Q: What does DFT-PBE give for Co3RuSi8 (No. 166)?
A: The density of states N(E) averaged over approximately EF ± 0.4 eV is 0.365 states/eV per atom.

Task: estimate the PET-MAD-S 1.6 (machine-learned potential) result for C2Cr2TiW (No. 99) (+0.75% strain applied along the [110] axis).
Answer: strain energy per atom 0.853 meV per atom and σ_uniaxial (tensile > 0) 3.488 GPa

Task: estimate the LAK result for MnNi3 (No. 221).
Answer: total density of states (TDOS) at EF 0.353 states/eV per atom, average band velocity magnitude at EF 5.648 10⁵ m/s, degree of spin polarisation around EF -20.76 % and maximum local spin moment 3.496 μ_B
When MnNi3 (Pm-3m) is measured, the ordered moment is 3.2 μB (for Mn, ordered alloy).

Q: What does DFT-r2SCAN give for Br5ClRb6 (No. 12) (remark: doubtful)?
A: The mh* (harmonic average over directions) is 1.252 m_e.

Task: estimate the DFT-r2SCAN result for O4TaTi (No. 115).
Answer: density of states N(E) averaged over approximately EF ± 0.2 eV 0.391 states/eV per atom, degree of spin polarisation around EF 79.03 % and maximum local spin moment 0.615 μ_B

Q: What does DFT-r2SCAN give for hcp Ni (No. 194)?
A: The net magnetization is 0.67 μ_B/atom.
In experiments on Ni (Fm-3m), the saturation moment per atom is 0.606 μB (extrapolated to 0 K).

Q: What does r2SCAN+D3(BJ) give for O4Pb3Zn (No. 99)?
A: The electron band mass is 0.46 m_e.

Task: estimate the DFT-r2SCAN result for L12 Fe3Pt (Pm-3m).
Answer: net magnetization 2.34 μ_B/atom
In experiments on Fe3Pt (Pm-3m), the saturation moment per atom is 2.24 μB (Cu3Au type, 0 K, ordered state).

Q: What does DFT-HSE06 give for a two-dimensional (2D) nanosheet of CrPS4 (+1% in-plane biaxial strain)?
A: The electron affinity is 4.47 eV.

Q: What does DFT-PBE give for CuF4Sc (No. 166) (remark: doubtful)?
A: The mh* (harmonic average over directions) is 5.087 m_e.

Q: What does DFT-PBEsol give for Co4NiPd3 (No. 38) (biaxially strained by -1% in the (001) plane)?
A: The maximum first-shell bond length around palladium is 2.779 Å and the strain perpendicular to the (001) plane is 0.912 %.

Q: What does optB88-vdW give for LiInCl2 (P4/mmm)?
A: The electron band mass is 0.40 m_e.